Sc2TaNbO8 (Cm, #8) / PBEsol / mean nearest-neighbour (NN) distance of scandium for a coordination number of 6 2.107 angstrom
Hf6Al2CN (C2/m, #12) / PET-MAD-S 1.6 (machine-learned potential) / heat of formation -0.86 eV per atom
Ba2TiNbO6 (P4/mmm, #123) / SevenNet-0 (machine-learned potential) / B_0 155 GPa
rock-salt indium(III) nitride (Fm-3m, #225), (001) surface, 7.0 Å thick layer / LDA / electronic density of states near the Fermi level (within about 0.2 eV) 0.198 states/eV per atom
sinoite (disilicon dinitride oxide) / HSE06@PBE / calculated widest DOS gap near the Fermi level E_F 6.505 eV / calculated energy separation between the highest filled and lowest empty states 6.505 eV
SnSiO4 (Pmn21), (100) surface, 7.4 Å film / TPSS / EA 5.70 eV
WMoO6 (Pm, #6), nanosheet, 2 layers thick / rev-vdW-DF2 / cleavage energy E_cl 0.32 J/m^2
Lu2ScTaO7 (Ama2, #40) / MACE-MPA-0 (machine-learned potential) / heat of formation -3.57 eV per atom
HfSnPtSe6 (P3m1, #156), Bi replacing Sn, 1/4 substitution / PBEsol (remark: doubtful) / net spin magnetisation per cell 0.009 Bohr magnetons / highest spin magnetic moment among all atomic sites 0.001 Bohr magnetons
Cd2SeS (P-4m2, #115) / PBE / B_0 50 GPa
titanium(III) oxybromide (Pmmn, #59) / r2SCAN+rVV10 / electronic density of states near the Fermi level (within about 0.2 eV) 0.537 states/eV per atom
B1 table salt, (110) surface, 18.1 Å thick layer / PBE / mean nearest-neighbor separation 2.792 angstrom / vertical distance between the film's topmost and bottommost nuclei 16.14 angstrom / closest atom–atom distance 2.712 angstrom